DFT results

Zn$_6$Se$_5$O [P31m] was studied in HSE06 (remark: doubtful: it includes the strain energy of another functional's geometry), where its formation energy equals -0.9 eV/atom. Within LDA, NbTi$_2$ [Fd$\bar{3}$m] is found to have a density of states within about 0.2 eV of the Fermi level of 2.013 states/eV per atom and a largest spin moment on one atom of 0.000 μB. WZrS$_2$Se$_2$ [P3m1] (+1.6% biaxial strain in the (0001) plane, other dimensions held) was studied in HSE06, where its calculated band gap equals 0.0 eV. CaRuZn [Imma] was studied in PBEsol, where its bulk modulus equals 103 GPa. Within HISS, ZrCrN [P4/nmm] is found to have a density of states within about 0.2 eV of the Fermi level of 0.326 states/eV per atom. ZrSnSe$_2$Te$_2$ [P3m1] was studied in vdW-DF2, where its calculated band gap equals 0.0 eV. Within PET-OMat-S (machine-learned potential), ScGaAlN3 [I4mm] is found to have a volume of 10 Å³/atom. TaZr$_2$W$_3$C$_3$ [P3m1] was studied in PBEsol, where its phonon-limited resistivity at 300 K equals 35 μΩ cm. AlBN2 [R3m] (at 3 GPa) was studied in B1WC, where its calculated smallest direct gap equals 5.283 eV. Cu$_2$ZnSnS$_2$Te$_2$ [Fmm2] was studied in PBEsol, where its lowest optical phonon at the zone centre (negative if imaginary) equals 53.31 cm⁻¹. ordered Ba$_2$Si$_{0.75}$Ge$_{0.25}$O$_4$ [Pm] was studied in SevenNet-0 (machine-learned potential), where its highest zone-centre vibration of the computed cell equals 870.8 cm⁻¹ and its energy of mixing from Ba2SiO4 and Ba2GeO4 in the Pnma structure equals 1.999 meV/atom. Within PET-OMat-S (machine-learned potential), ZrNi3Si2 [P6/mmm] is found to have a shear modulus (Hill average) of 80.29 GPa, a Young's modulus (Hill average) of 210.0 GPa, an elastic constant C11 of 268.3 GPa, an elastic constant C12 of 123.3 GPa, an elastic constant C13 of 134.3 GPa and an elastic constant C33 of 329.9 GPa. IrPt3Si8 [Pm-3m] was studied in r²SCAN+rVV10, where its density of states within about 0.4 eV of the Fermi level equals 0.132 states/eV per atom. Within LDA, NbV$_2$C$_2$ [R$\bar{3}$m] is found to have a density of states within about 0.2 eV of the Fermi level of 0.503 states/eV per atom. Within rVV10, ordered Ba$_{0.5}$Sr$_{1.5}$TeBr$_2$ [Pm] is found to have a hole mass (harmonic mean over directions) of 0.708 m_e, a shear modulus (Hill average) of 9.75 GPa, a Young's modulus (Hill average) of 25.21 GPa, a highest zone-centre vibration of the computed cell of 150.8 cm⁻¹, an energy of mixing from Sr2TeBr2 and Ba2TeBr2 in the R-3m structure of 3.450 meV/atom and a Poisson's ratio (Hill average) of 0.292. Within r²SCAN, ordered AgCl$_{0.75}$Br$_{0.25}$ [I$\bar{4}$2m] (-0.75% uniaxial strain along [001]) is found to have a volume of 28 Å³/atom.